Calculated properties

Calculations on the rutile modification of TiO₂ (P42/mnm phase, (111) film, biaxial strain of 0%) with LDA (remark: not checked against measurements) yield an elastic strain energy relative to the stress-free state of 0.0 meV per formula unit and an average in-plane normal stress (positive in tension) of 0.0 GPa.